According to DFT (r2SCAN), an O atom (bonded to 2 In and 2 Zn; 3.34 Å from the defect) at an O vacancy (charge +2; the missing O was bonded to 1 In, 1 Ga and 1 Zn; nearest metals In at 1.7 Å, Zn at 2.1 Å, Zn at 3.0 Å, Ga at 3.1 Å and Ga at 3.4 Å) in glassy InGaZnO$_{4}$ (remark: not checked against measurements; a learned potential made the glass; includes a lasting rearrangement of the glass; without the cell's charged background, about 0.2 eV higher per unit of positive charge; with the core hole its sign may differ) has an O 1s BE shift (initial state only) vs. mean O BE of the defect-free film of 0.61 eV and an initial-state O 1s core-level binding energy shift relative to the same atom in the defect-free structure of 0.17 eV.